Calculated properties

Calculations on an O atom (neighbours Zn at 1.86 Å (which has 3 O), Zn at 1.93 Å (4 O), In at 2.05 Å (5 O)) in underdense amorphous InGaZnO$_{4}$ of density 4.75 g/cm³ (defect-free, melt-quenched sample 1, broadened by 1 eV, energy scale aligned to the experimental peak of ZnO) with LAK with a full core hole on r2SCAN geometries (remark: such values missed their lab check; a learned potential made the glass) yield an onset energy of the oxygen K-edge NEXAFS spectrum at the 0.25 Mb level of 531.41 eV, an intensity-weighted mean energy of the O K-edge absorption (528–548 eV) of 538.30 eV, an energy of the 1st of 3 peaks in the oxygen K-edge X-ray absorption spectrum of 533.2 eV, an O K-edge absorption peak energy (2nd of 3 peaks) of 536.0 eV and an energy of the 3rd of 3 peaks in the O K-edge XAS spectrum of 542.2 eV.
Calculations on a surface Ti atom (bonded to 8 Si, and to O of the adsorbate; level with the adsorbate-free surface's top heavy atom; one of 2 alike) beside intact adsorbed acetic acid on TiSi$_{2}$(001) (Strukturbericht C54, clean surface) (adsorbed at a surface density of 0.64 × 10¹⁴ per cm²) with RPBE ΔSCF on r2SCAN+rVV10 geometries (remark: its lab check passed, but had no case like this; the thin slab distorts; the surface is metastable, as it has a lower form; its calibration, in a metal, may not carry over) yield a BE(Ti 2p3/2) relative to the Fermi edge with single-line experimental calibration of 453.90 eV.
Calculations on Zr(NMe2)4 adsorbed on a free monolayer of MoS2 (adsorbed without dissociation, 0.72/nm²) with r2SCAN+rVV10 yield an E$_{def}$(surface) of 0.00 eV, a molecular deformation energy on adsorption of 0.37 eV, a ΔE$_{int}$ of the deformed adsorbate and slab of -1.20 eV and a non-local van der Waals contribution to the adsorption energy of -0.82 eV.
With scalar-relativistic LDA, we obtain for the isolated neutral Kr–Nb diatomic system (lowest electronic state found, relative to the separated-atom limit) (remark: not checked against measurements) an interaction energy ΔE$_{int}$ at 0.7 Å of 716.0 eV, an interaction energy ΔE$_{int}$ at 0.8 Å of 450.3 eV, an interaction energy ΔE$_{int}$ at 0.9 Å of 292.0 eV, an interaction energy ΔE$_{int}$ at 1 Å of 191.7 eV, an interaction energy ΔE$_{int}$ at 1.1 Å of 126.9 eV and an interaction energy ΔE$_{int}$ at 1.2 Å of 85.02 eV.
With transition-state theory on r2SCAN+rVV10 (no better than guessing on published processes), we obtain for the initial uptake of MoOCl4 after the inhibitor bis(dimethylamino)dimethylsilane (100 Pa; a layer with a one-molecule gap in each cell wherever it stays) on bare TiN(100) against amorphous SiO$_{2}$ terminated by 4.1 OH per nm² (at 10 Pa precursor) (remark: this method missed its lab check on sticking probabilities; first steps on ideal surfaces, not a film's selectivity; one patch of a glass that a learned potential made; the slab has a lower form; this approach missed its lab check on selectivity) a log10 of the uptake rate on TiN(100) over that on SiO$_{2}$ at 250 °C of 5.2.
Calculations on the reaction [C4H7O]* + Hf(NMe2)4 → NMe2* + [C4H7O]Hf(NMe2)3* (Hf(NMe2)4 = tetrakis(dimethylamido)hafnium) at a full inhibitor layer of butanal (bound by butanal → C4H7O* + ½ H2; 4.0 per nm²), less one molecule per cell, on bare (110) face of tungsten (1.48 nm² supercell, gas pressure 10 Pa) with transition-state theory on rev-vdW-DF2//r2SCAN+rVV10 (remark: not checked against measurements; the product can fall back, so it assumes a further step that takes 1 s; with estimated vibrations) yield a log10 of net reaction events per site per second at 150 °C, disregarding competing reactions of -13.7, a log10 of net reaction events per site per second at 250 °C, disregarding competing reactions of -13.4 and a log10 of net reaction events per site per second at 350 °C, disregarding competing reactions of -14.4.
Calculations on MeCHO adsorbed on amorphous Si2N2O with 1.7 NH2, 3.4 OH and 3.4 NH per nm² (adsorbed without dissociation, 0.85/nm²) with r2SCAN+rVV10 (remark: not checked against measurements; one small patch, and a learned potential made the glass; the surface is metastable, as it has a lower form; at best metastable, as a reacted form is lower in r2SCAN+rVV10) yield an E$_{ads}$ (negative for stable adsorption) of -1.25 eV.
Calculations on an ordered monolayer of the phosphonic acid C11H25O3P (R-PO(OH)2 → RPO3H* + H*, R = undecyl, H* on a surface anion) on (-111) face of bare monoclinic HfO$_{2}$ with r2SCAN+rVV10 on rev-vdW-DF2 geometries (remark: this kind of calculation missed its lab check; at one density or more, a proton has passed between the heads, so the equation gives their average form; at one density or more, protons moved, so the layer isn't quite the equation's product) yield a grafting density that minimizes the energy per molecule (candidates 2.29 and 4.58) of 2.29 molecules/nm².
Calculations on the gas-phase dissociative ionization e⁻ + SiHEt3 → SiEt3⁺ + H + 2 e⁻ with PBE0-D3(BJ)//ωB97X-D3(BJ) (remark: not checked against measurements) yield a reaction threshold energy from thermochemistry at 0 K of 9.79 eV.
Calculations on a V_O–N complex near the a-Al$_{2}$O$_{3}$/bixbyite In$_{2}$O$_{3}$(001) interface (at a depth of 1.9 Å in amorphous Al$_{2}$O$_{3}$ from interface 1) with r2SCAN meta-GGA (remark: one site in one model; shallow levels aren't counted) yield an energetically favoured defect charge with the Fermi level at the VB edge of bixbyite-type In$_{2}$O$_{3}$ of 3 e and an energetically favoured charge state with the Fermi level at the CB edge of bixbyite-phase In$_{2}$O$_{3}$ of 0.00 e.
With optB86b-vdW, we obtain for an antiparallel bilayer of WSi2N4 in AbBcBbA AcCbCcA stacking (anion positions in capital letters, lowest atomic plane first) (remark: not checked against measurements; sensitive to the choice of valence shells) an energy relative to AbBcBbA BaAcAaB stacking of 75.76 meV per unit cell and a van der Waals gap (distance between facing atomic planes) of 3.451 Å.
With DFT (PBEsol), we obtain for the (20-25)[1-210] symmetric tilt grain boundary in hcp Zr (remark: the same calculation in r2SCAN missed its lab check; may depend on the cell's size) a grain-boundary energy, γ$_{GB}$ of 0.451 J/m2.
With RPBE//rev-vdW-DF2, we obtain for the reaction BH3* → BH2* + H* on Rh(111) (remark: not checked against measurements) a reaction energy with each species adsorbed separately of -0.17 eV.
Calculations on the reaction PhCOOH → C7H5O2* + H* (by C-H scission; PhCOOH = benzoic acid) on bare Ru(0001) (1.01 nm² cell) with optB88-vdW//r2SCAN+rVV10 (remark: not checked against measurements) yield a reaction energy from the separated reactants to the adsorbed products of -2.20 eV.
Calculations on sphalerite-structure GaN:Gd (41.7 at.% of cations) (fully relaxed, single Ga$_{28}$Gd$_{20}$N$_{48}$ SQS) with DFT (PBEsol) (remark: not checked against measurements) yield a lattice parameter a of 4.820 Å.
With r2SCAN meta-GGA, we obtain for an isolated Zn atom dissolved in a-SiOₓ of composition x = 1.5 (charge state +2, E$_{F}$ at midgap, averaged over the lowest-energy site of each cell) (remark: not checked against measurements; the glass is a bond-switching model) an E$_{sol}$ (ref. bulk Zn) of 3.79 eV and a solution energy relative to an isolated Zn atom of 2.32 eV.